B3LYP-D4/C-PCM with no outer waters gives [In(C₂O₄)(H₂O)₄]+ (solvent: water) (octahedral, singlet, ligand bound by 2 carboxyl O; ligand, in any protonation state: oxalate) a bond distance between the indium centre and the carboxyl O donor atom of 2.147 Å, a shortest In–O(water) distance of 2.201 Å and a d_max(In–OH2) of 2.231 Å. B3LYP-D4/C-PCM with no outer waters predicts that the [In(C₄H₅O₆)(H₂O)₅]²⁺ complex in water (octahedral, singlet, ligand bound by 1 carboxyl O, protonated at alcohol O ×2 and carboxyl O; ligand, in any protonation state: L-tartrate) has a bond distance between the indium centre and the carboxyl O donor atom of 2.138 Å, a shortest In–O(water) distance of 2.195 Å and a d_max(In–OH2) of 2.222 Å. B3LYP-D4/C-PCM with no outer waters predicts that [In(C₂H₃O₂)(OH)(H₂O)₄]+ (solvent: water) (octahedral, singlet, ligand bound by 1 carboxyl O; ligand, in any protonation state: acetate) has a bond distance between the indium centre and the carboxyl O donor atom of 2.160 Å, an In–O(hydroxide) bond distance of 2.051 Å, a shortest In–O(water) distance of 2.217 Å and a d_max(In–OH2) of 2.280 Å. B3LYP-D4/C-PCM with no outer waters predicts that aqueous [In(C2HO4)(H2O)6]²⁺ (pentagonal bipyramidal, singlet, ligand bound by 1 carboxyl O, protonated at carboxyl O; ligand, in any protonation state: oxalate) has a bond distance between the indium centre and the carboxyl O donor atom of 2.233 Å, a shortest In–O(water) distance of 2.183 Å and a d_max(In–OH2) of 2.307 Å. B3LYP-D4/C-PCM with no outer waters gives the [In(C₂F₃O₂)(H₂O)₅]²⁺ complex in water (octahedral, singlet, ligand bound by 1 carboxyl O; ligand, in any protonation state: trifluoroacetate) a bond distance between the indium centre and the carboxyl O donor atom of 2.156 Å, a shortest In–O(water) distance of 2.193 Å and a d_max(In–OH2) of 2.211 Å.